DFT results

[r2SCAN+rVV10] monoclinic NpAcCs2Se4 [P2/m, #10]: electron effective mass m_e* along the b direction = 0.41 m_0, electron effective mass in a direction tilted 7 degrees from the a axis = 0.48 m_0, electron effective mass at 7° from c* = 0.68 m_0
[r2SCAN shifted to the HSE06 gap+SOC] K2BiScTe4 [P2/m]: calculated offset of the absorption onset above the band gap = 0.04 eV, optical absorption edge at 10 μm⁻¹ (direct transitions only) = 1.84 eV, optical absorption coefficient for vertical transitions at a wavelength of 589 nm = 27 per μm, ideal PCE at 0.5 μm absorber thickness (direct transitions only) = 31.0 %